Computed values

Within GGA-PBEsol, a substitutional nickel impurity at the platinum site in AsPt (space group P-3m1) (1 out of 18) is found to have a substitution energy of 0.61 eV.
A substitutional ruthenium impurity at the titanium site in tetragonal O3SrTi (space group I4/mcm) (1 out of 8) was studied in optB88-vdW (remark: doubtful: it includes the strain energy of another functional's geometry), where its substitution energy equals 6.91 eV.
Within r²SCAN+rVV10, a substitutional zinc impurity at the copper site in AlCu4GaScTi (space group P4/mmm) (1 out of 16) is found to have a substitution energy of 0.27 eV.
Within GGA-PBEsol, a substitutional selenium impurity at the boron site (9-fold site) in B4Nb3 (space group C2/m) (1 out of 20) is found to have a substitution energy of 4.57 eV.
Within N12, P substituting for Se (2-fold site) in PtTeSe4 (space group C2/m) (1 in 24) (remark: doubtful: it includes the strain energy of another functional's geometry) is found to have a substitution energy of 0.42 eV.
A substitutional magnesium impurity at the tin site in Au3Sb2Sn (space group I4/mmm) (1 out of 5) was studied in GGA-PBEsol, where its substitution energy equals -0.30 eV.
Within HSE, a substitutional carbon impurity at the nitrogen site (4-fold site) in LaN3TaZr (space group P2_1/m) (1 out of 12) is found to have a substitution energy of 2.22 eV.
A substitutional cadmium impurity at the silver site in AgIn5Y (space group P4/mmm) (1 out of 4) was studied in HSE, where its substitution energy equals 0.48 eV.
A substitutional silver impurity at the copper site in AuCu2Zn (space group Pmmm) (1 out of 16) was studied in SG4 (remark: doubtful: it includes the strain energy of another functional's geometry), where its substitution energy equals 0.24 eV.
Within vdW-DF3-opt2, a substitutional arsenic impurity at the selenium site (site 2 of 4) in Cd5Hg3S4Se4 (space group R3m) (1 out of 12) is found to have a substitution energy of 1.24 eV.
Within r²SCAN+rVV10, a substitutional bismuth impurity at the molybdenum site in HfMoO4 (space group I4_1/amd) (1 out of 4) is found to have a substitution energy of 2.86 eV.
A substitutional gallium impurity at the boron site in BPt2Sr (space group P3_212) (1 out of 9) was studied in GGA-PBEsol, where its substitution energy equals -0.23 eV.
A substitutional cesium impurity at the barium site in BaHgS4Sn (space group Ama2) (1 out of 4) was studied in GGA-PBEsol, where its substitution energy equals 3.60 eV.
A substitutional aluminum impurity at the titanium site (site 1 of 2) in HfSe8Te2Ti4 (space group P-3m1) (1 out of 12) was studied in r²SCAN+D3(BJ), where its substitution energy equals 1.84 eV.
Within HSE, a substitutional silver impurity at the nickel site in Cu5Ni2Pt (space group Pbam) (1 out of 8) is found to have a substitution energy of 0.07 eV.
A substitutional carbon impurity at the nitrogen site in B3Ba4N6Na (space group Im-3m) (1 out of 12) was studied in HSE (remark: doubtful: the run may have ended in a false, metastable or unconverged electronic or spin state), where its substitution energy equals 4.10 eV.